MnGa2Si3 (C2/m, No. 12) by r²SCAN => V/N 17.6 Å3/atom
PtGaSi2 (P-3m1, No. 164) by r²SCAN => formation energy ΔEcp relative to the most competing phases 31 meV per atom
MoCrAl4 (Pmmm, No. 47) by r²SCAN => density 4.71 g/cm³, formation energy ΔEcp relative to the most competing phases 180 meV per atom, cohesive energy 4.05 eV/atom, total density of states (TDOS) at EF 0.54 per eV per atom
MgTi4Mn2 (I4/mmm, No. 139) by r²SCAN => magnetic moment 0.00 μ_B/atom